| Compound | Symmetry | System | Functional | Result |
|---|---|---|---|---|
| Sr2Pd3AsP2 | Immm | neutral As_i center, supercell of 32 atoms | rev-vdW-DF2 | density of states within about 0.4 eV of the Fermi energy 0.361 states/eV per atom |
| Y2Pd4ZnSi3 | P-4m2 | neutral Y interstitial, 30-atom cell | r2SCAN+SOC | density of states within about 0.4 eV of the Fermi energy 0.416 states/eV per atom |
| NbMo3C4 | Fmm2 | - | r2SCAN+SOC | density of states within about 0.4 eV of the Fermi energy 0.375 states/eV per atom |
| Sc5SiS5 | C2/m | Y substituting for Sc (site 1 of 3), 1 in 20 | optB88-vdW | density of states within about 0.4 eV of the Fermi energy 0.234 states/eV per atom |
| NbW3S8 | Pm | - | HSE06+D3(BJ) | density of states within about 0.4 eV of the Fermi energy 0.195 states/eV per atom |
| CuPS | Pnma | - | MS1 | density of states within about 0.4 eV of the Fermi energy 0.054 states/eV per atom |
| epsilon-Fe5Al8 | - | Zn_Al center (11-fold site), sublattice concentration 1/16 | GGA-PBEsol | density of states within about 0.4 eV of the Fermi energy 0.517 states/eV per atom; degree of spin polarisation around EF -44.05 %; net spin magnetization integrated over the cell 14.92 μB; maximum local spin moment 1.894 μB |
| Zr3Ti2Pt3 | P63/mcm | neutral V_Ti center, supercell of 32 atoms | GGA-PBEsol | density of states within about 0.4 eV of the Fermi energy 1.045 states/eV per atom |
| TbNiBC | P4/nmm | Co substituting for Ni, 1 in 8 | GGA-PBEsol | density of states within about 0.4 eV of the Fermi energy 1.581 states/eV per atom; degree of spin polarisation around EF -84.31 %; net spin magnetization integrated over the cell 49.32 μB; maximum local spin moment 5.993 μB |
| Zr2InN | P63/mmc | Sn_In center, sublattice concentration 1/8 | BEEF-vdW | density of states within about 0.4 eV of the Fermi energy 0.413 states/eV per atom |
| BaCo2O3 | P2/m | - | r2SCAN+rVV10 | density of states within about 0.4 eV of the Fermi energy 0.399 states/eV per atom; degree of spin polarisation around EF -54.15 %; maximum local spin moment 0.985 μB |
| MgRh3B | C2 | Cu_Mg center, sublattice concentration 1/6 | r²SCAN | density of states within about 0.4 eV of the Fermi energy 0.645 states/eV per atom |